We ran PBEsol on HSE06 geometries on Ge on Si's site next to Zn on Si's site in diamond cubic Si (Fd-3m) (charge 0, spin 1, about Cs symmetry, nucleus: Si with 3 Si at 2.33 to 2.35 Å and 1 Zn at 2.44 Å, 3.92 Å from the atom with the most spin, mean of 2 alike) (remark: the ground state is unsure; the isotropic part lacks core polarization) and found that its isotropic ²⁹Si hyperfine coupling a is -27.0 MHz and its axial ²⁹Si hyperfine coupling b (A∥ = a + 2b) is -9.48 MHz.
We ran PBEsol on HSE06 geometries on Va_{C}-Ti_{Si} in 4H-silicon carbide (P6_3mc) (4H polytype, charge -1, spin 1/2, on the hexagonal site of C and the quasi-cubic site of Si, about Cs symmetry, nucleus: Si with 4 C at 1.85 to 1.89 Å, 3.12 Å from the atom with the most spin, mean of 2 alike) (remark: the isotropic part lacks core polarization) and found that its isotropic ²⁹Si hyperfine coupling a is -11.1 MHz and its axial ²⁹Si hyperfine coupling b (A∥ = a + 2b) is 0.34 MHz.
We ran DD-PBE0 on HSE06 geometries on O_{i}-Al_{Si} in beta-silicon nitride (P6_3/m) (charge 0, spin 1/2, about C1 symmetry, nucleus: Si with 4 N at 1.71 to 1.81 Å, 2.67 Å from the atom with the most spin) (remark: the isotropic part lacks core polarization) and found that its isotropic ²⁹Si hyperfine coupling a is -21.4 MHz and its axial ²⁹Si hyperfine coupling b (A∥ = a + 2b) is -2.74 MHz.
We ran HSE on Ge_{Si}-As_{Si} in alpha-quartz silica (P3_221) (charge 0, spin 1/2, about C1 symmetry, nucleus: Si with 4 O at 1.61 to 1.62 Å, 3.18 Å from the atom with the most spin) (remark: this charge is never the stable one; the isotropic part lacks core polarization) and found that its isotropic ²⁹Si hyperfine coupling a is -20.3 MHz and its axial ²⁹Si hyperfine coupling b (A∥ = a + 2b) is -1.38 MHz.